Crystal & Space group & Functional & Result & experimental value \\
\hline
CaCu5 & P6/mmm & r²SCAN & mass per unit volume 6.72 g/cm^3; energy above the lowest-energy combination of other phases -30 meV/atom; E_coh 3.71 eV/atom; electronic DOS g(EF) 0.38 per eV per atom & - \\
Zr6Rh7Ga16 & Fm-3m & r²SCAN & mass per unit volume 8.49 g/cm^3; energy above the lowest-energy combination of other phases 40 meV/atom; E_coh 4.76 eV/atom; electronic DOS g(EF) 0.56 per eV per atom & - \\
GaP & - & r2SCAN+rVV10 & mass per unit volume 4.16 g/cm^3; energy above the lowest-energy combination of other phases -438 meV/atom; E_coh 3.80 eV/atom & density 4.129 g/cm³ (zincblende), cohesive energy 3.7 eV per atom \\
MgMn2S4 & I41/amd & r²SCAN & mass per unit volume 3.18 g/cm^3; energy above the lowest-energy combination of other phases 47 meV/atom; E_coh 3.94 eV/atom & - \\
Mg3SeS2 & P-3m1 & r²SCAN & mass per unit volume 3.22 g/cm^3; energy above the lowest-energy combination of other phases 15 meV/atom; E_coh 3.85 eV/atom & - \\
SrNiN & Pnma & r²SCAN & mass per unit volume 5.11 g/cm^3; energy above the lowest-energy combination of other phases -36 meV/atom; E_coh 4.40 eV/atom; electronic DOS g(EF) 0.07 per eV per atom & - \\
L21 Ni2FeAl & - & r²SCAN & mass per unit volume 7.17 g/cm^3; energy above the lowest-energy combination of other phases 48 meV/atom; E_coh 4.74 eV/atom; electronic DOS g(EF) 0.96 per eV per atom & - \\
ZrP2Se6 & P42/m & r²SCAN & mass per unit volume 4.12 g/cm^3; energy above the lowest-energy combination of other phases 16 meV/atom; E_coh 3.67 eV/atom & - \\
ordered W0.75Mo0.25S2 & P-6m2 & r2SCAN+rVV10 & mass per unit volume 6.91 g/cm^3; energy above the lowest-energy combination of other phases 0 meV/atom; E_coh 5.59 eV/atom & - \\
Ba2NF & R-3m & r²SCAN & mass per unit volume 5.57 g/cm^3; energy above the lowest-energy combination of other phases -3 meV/atom; E_coh 4.40 eV/atom & - \\
Sb2Te3 & Pnma & r2SCAN+rVV10 & mass per unit volume 6.18 g/cm^3; energy above the lowest-energy combination of other phases 29 meV/atom; E_coh 2.72 eV/atom & Sb2Te3 (R-3m): density 6.5 g/cm³ (300 K), cohesive energy 2.53 eV per atom (heats of formation) \\
ScFeGe & P-62m & r²SCAN & mass per unit volume 5.87 g/cm^3; energy above the lowest-energy combination of other phases 23 meV/atom; E_coh 4.76 eV/atom; electronic DOS g(EF) 0.24 per eV per atom & - \\
Hf3SiO8 & I-42m & r²SCAN & mass per unit volume 9.07 g/cm^3; energy above the lowest-energy combination of other phases 58 meV/atom; E_coh 7.44 eV/atom & - \\
CaCu3Rh4O12 & Im-3 & r²SCAN & mass per unit volume 6.87 g/cm^3; energy above the lowest-energy combination of other phases 9 meV/atom; E_coh 4.61 eV/atom; electronic DOS g(EF) 0.49 per eV per atom & - \\
Cs2CuF6 & I4/mmm & r²SCAN & mass per unit volume 4.14 g/cm^3; energy above the lowest-energy combination of other phases -44 meV/atom; E_coh 3.39 eV/atom & - \\
Mn3Co4Ge6 & Cmm2 & r²SCAN & mass per unit volume 8.06 g/cm^3; energy above the lowest-energy combination of other phases 118 meV/atom; E_coh 4.07 eV/atom; electronic DOS g(EF) 0.28 per eV per atom & - \\
MnSc2Se2S2 & Imma & r²SCAN & mass per unit volume 3.81 g/cm^3; energy above the lowest-energy combination of other phases 6 meV/atom; E_coh 4.96 eV/atom & - \\
NdFeRu & Imma & r²SCAN & mass per unit volume 9.19 g/cm^3; energy above the lowest-energy combination of other phases 50 meV/atom; electronic DOS g(EF) 0.73 per eV per atom & - \\
Ag2CdGeTe4 & I-4 & r²SCAN & mass per unit volume 5.86 g/cm^3; energy above the lowest-energy combination of other phases -6 meV/atom; E_coh 2.68 eV/atom & - \\
GeTe2 & I-42d & r2SCAN+rVV10 & mass per unit volume 5.36 g/cm^3; energy above the lowest-energy combination of other phases 25 meV/atom; E_coh 3.04 eV/atom & - \\
PtAg8 & I4/mmm & r²SCAN & mass per unit volume 11.51 g/cm^3; energy above the lowest-energy combination of other phases 9 meV/atom; E_coh 3.20 eV/atom; electronic DOS g(EF) 0.25 per eV per atom & - \\
Ti6InBi & Amm2 & PBEsol & mass per unit volume 7.12 g/cm^3; electronic DOS g(EF) 0.82 per eV per atom & - \\
Sr6FeRh3O12 & R32 & r2SCAN+U & mass per unit volume 6.12 g/cm^3; energy above the lowest-energy combination of other phases 8 meV/atom & - \\
M-fergusonite SmNbO4 & - & r²SCAN & mass per unit volume 6.57 g/cm^3; energy above the lowest-energy combination of other phases -125 meV/atom & - \\
RbLiP2O6 & Fdd2 & r²SCAN & mass per unit volume 2.89 g/cm^3; energy above the lowest-energy combination of other phases -4 meV/atom; E_coh 5.07 eV/atom & - \\
Mn3Se2S4 & P21/c & r²SCAN & mass per unit volume 4.22 g/cm^3; energy above the lowest-energy combination of other phases 88 meV/atom; E_coh 3.62 eV/atom & - \\
spinel HgCr2S4 & - & r²SCAN & mass per unit volume 5.27 g/cm^3; energy above the lowest-energy combination of other phases -39 meV/atom; E_coh 3.60 eV/atom & density 5.32 g/cm³ (spinel) \\
Na3LaO3 & Pm-3m & r²SCAN & mass per unit volume 3.70 g/cm^3; energy above the lowest-energy combination of other phases 28 meV/atom; E_coh 4.45 eV/atom & - \\
CaSbS2Br & C2/m & r2SCAN+rVV10 & mass per unit volume 3.82 g/cm^3; energy above the lowest-energy combination of other phases 8 meV/atom; E_coh 3.87 eV/atom & - \\
PuCo2B2 & I4/mmm & r²SCAN & mass per unit volume 10.60 g/cm^3; energy above the lowest-energy combination of other phases -24 meV/atom; E_coh 5.42 eV/atom; electronic DOS g(EF) 0.74 per eV per atom & - \\
CsK2PrSb2O6 & P-3m1 & r2SCAN+rVV10 & mass per unit volume 4.48 g/cm^3 & - \\
antiperovskite Mg3AsN & Pm-3m & r²SCAN & mass per unit volume 3.62 g/cm^3; energy above the lowest-energy combination of other phases -35 meV/atom; E_coh 3.45 eV/atom & - \\